Within vdW-DF2, Sc$_{Mo}$ (q = 0) in rhombohedral Fe$_{9}$Mo$_{2}$Sc in #166 (36-atom cell) is found to have a near-Fermi-level density of states (DOS, window half-width ≈ 0.4 eV) of 1.313 states/eV per atom, a spin polarisation near the Fermi level of -3.04 %, a total spin magnetic moment of the cell of 25.14 μB and a maximum local spin moment of 1.483 μB.
I$_{Se}$ (site 2 of 4) in monoclinic RuSe$_{8}$Ta$_{3}$ in #8 (1 in 16) was studied in HSEsol (remark: doubtful: a reported test of magnetic order or of stability may not show what is said of it), where its near-Fermi-level density of states (DOS, window half-width ≈ 0.4 eV) equals 0.188 states/eV per atom.
Co$_{Zn}$ (q = 0) in tetragonal Co$_{3}$Zn in #123 (32-atom cell) was studied in r2SCAN, where its near-Fermi-level density of states (DOS, window half-width ≈ 0.4 eV) equals 0.628 states/eV per atom, its spin polarisation near the Fermi level equals -58.20 %, its total spin magnetic moment of the cell equals 44.31 μB and its maximum local spin moment equals 1.947 μB.
V$_{Sc}$ (q = 0) (site 1 of 3) in monoclinic NO$_{5}$Sc$_{5}$ in #12 (33-atom cell) was studied in vdW-DF, where its near-Fermi-level density of states (DOS, window half-width ≈ 0.4 eV) equals 0.210 states/eV per atom.
Within HSE06, infinite-layer LaNiO$_{2}$ is found to have a near-Fermi-level density of states (DOS, window half-width ≈ 0.4 eV) of 0.160 states/eV per atom and a maximum local spin moment of 1.038 μB.
Within PBEsol, a neutral Ru-on-P antisite in BaRu2BP in I4mm (25-atom cell) is found to have a near-Fermi-level density of states (DOS, window half-width ≈ 0.4 eV) of 0.581 states/eV per atom.
Within HISS, Sn$_{Al}$ in hexagonal Al$_{2}$MnSi in #194 (1 in 16) is found to have a near-Fermi-level density of states (DOS, window half-width ≈ 0.4 eV) of 0.253 states/eV per atom.
Within LDA, V$_{N}$ (q = 0) (site 1 of 3) in monoclinic N$_{5}$Sc$_{6}$ in #12 (33-atom cell) is found to have a near-Fermi-level density of states (DOS, window half-width ≈ 0.4 eV) of 0.308 states/eV per atom.
Fe substituting for Al in HfZrInAl in P4mm (1 in 8) was studied in r2SCAN+rVV10, where its near-Fermi-level density of states (DOS, window half-width ≈ 0.4 eV) equals 0.657 states/eV per atom, its spin polarisation near the Fermi level equals 7.28 % and its maximum local spin moment equals 2.554 μB.
Within PBEsol, Zr$_{Ta}$ in monoclinic RhTa in #11 (1 in 16) is found to have a near-Fermi-level density of states (DOS, window half-width ≈ 0.4 eV) of 0.738 states/eV per atom.
Sb$_{V}$ (12-fold site) in tetragonal Se$_{4}$V$_{5}$ in #87 (1 in 15) was studied in r2SCAN+SOC, where its near-Fermi-level density of states (DOS, window half-width ≈ 0.4 eV) equals 0.655 states/eV per atom.
Within HSE06, Ta$_{Ti}$ (q = 0) (6-fold site) in hexagonal C$_{2}$TaTi$_{3}$ in #194 (48-atom cell) is found to have a near-Fermi-level density of states (DOS, window half-width ≈ 0.4 eV) of 0.460 states/eV per atom.